Computed values

A primary O recoil in hafnium dioxide (baddeleyite, monoclinic, a < b < c, β = 99°, PKA with 4 Hf nearest bonded neighbours, 192 atoms, 0 K, PKA [1 0.58 -0.25], angle to a bonded-neighbour direction 31°, impact parameter 1.0 Å relative to the O atom 2.8 Å ahead, E_R = 35.7 eV, single trajectory) was studied in r2SCAN molecular dynamics, where its instantaneous KE of the primary recoil (t = 2.71 fs) equals 33.23 eV, its instantaneous KE of the primary recoil (t = 3.8 fs) equals 30.27 eV, its instantaneous KE of the primary recoil (t = 5.49 fs) equals 23.50 eV, its instantaneous KE of the primary recoil (t = 8.7 fs) equals 18.27 eV, its instantaneous KE of the primary recoil (t = 12.39 fs) equals 18.88 eV and its instantaneous KE of the primary recoil (t = 18.52 fs) equals 11.67 eV. A recoiling Mo atom in MoS2 (2H polytype, bonded to 6 S, 150-atom cell at 0 K, at r2SCAN+rVV10's lattice, kicked about 3° off [-1010], 38° from pointing at a bonded neighbour, on a line that passes 1.5 Å from the S atom 1.9 Å ahead, one trajectory after a recoil of 42.8 eV) was studied in r2SCAN molecular dynamics, where its instantaneous KE of the primary recoil (t = 6.14 fs) equals 38.24 eV, its instantaneous KE of the primary recoil (t = 10.11 fs) equals 31.03 eV, its instantaneous KE of the primary recoil (t = 14.62 fs) equals 21.61 eV, its instantaneous KE of the primary recoil (t = 19.99 fs) equals 13.12 eV, its instantaneous KE of the primary recoil (t = 31.39 fs) equals 5.62 eV and its instantaneous KE of the primary recoil (t = 45.82 fs) equals 2.57 eV.